A top Fe atom (originally bonded to 5 F) on FeF3(01-12) slab at its fivefold-coordinated site (1.33 nm² surface cell) was studied in r2SCAN+rVV10, where its QTAIM charge of the Fe atom equals 2.07 e and its shortest iron–surface bond length equals 1.85 Å.
Within r2SCAN+rVV10, a top Fe atom (originally bonded to 5 Cl) carrying 1 NH3 on FeCl2(10-14) (1.50 nm² cell) is found to have a QTAIM charge of the Fe atom of 1.34 e, a Σq_Bader over the ligands of 0.11 e, an outward movement of the Fe atom of 0.26 Å, a shortest iron–surface bond length of 2.38 Å and a CN of Fe to the surface (remaining bonds, excluding ligands) of 5.